Simulation summary

bare Al(111) slab, B atom (in BCl2; bonded to 2 Cl, and to 2 Al of the surface) of the adsorbed product of the step BCl3 → BCl2* + Cl*, at a coverage of 0.91/nm² by r2SCAN+rVV10 (remark: the product may have lower forms) => shortest bond length B-Cl 1.80 Å, longest bond length B-Cl 1.91 Å, shortest bond length B-Al (to the surface) 2.22 Å, longest bond length B-Al (to the surface) 2.23 Å, height above the adsorbate-free surface's top heavy atom 1.7 Å